Calculated properties

Within PBEsol, antipolar orthorhombic (Pbca) ZrO$_{2}$ doped with 12.5 cat.% La, charge-compensated by oxygen vacancies on 3.12% of the O sites (clamped to the polar phase's (001) plane at -2% biaxial strain, in its own lowest orientation, one quasi-random Zr28La4O62 cell) (remark: not checked against measurements) is found to have an energy difference ΔE w.r.t. the monoclinic (m) film of -33.5 meV per formula unit.
polar orthorhombic (Pca21) HfO2 with Al on 6.25% of the cation sites and Ta on 6.25% of the cation sites (clamped to the polar phase's (001) plane at +2% biaxial strain, in its own lowest orientation, one quasi-random Hf28Al2Ta2O64 cell) was studied in PBEsol (remark: not checked against measurements), where its energy difference ΔE w.r.t. the monoclinic (m) film equals 74.8 meV per formula unit.